Within harmonic transition-state theory on optB88-vdW//rev-vdW-DF2, the surface reaction CH3CH2OH_ads → CH2CH2OH_ads + H_ads on Ru(0001) with 9.8 × 10¹⁴ cm⁻² of preadsorbed CO (cell cross-section 1.02 nm^2) (remark: the same calculation in rev-vdW-DF2 missed its lab check on clean surfaces' barriers) is found to have a 200 °C forward rate constant, log10(k/s⁻¹) of 0.6, a 300 °C forward rate constant, log10(k/s⁻¹) of 2.7, a 400 °C forward rate constant, log10(k/s⁻¹) of 4.1 and a log10 of the reverse rate constant in s⁻¹ at 300 °C, per site at unit coverages of 3.9.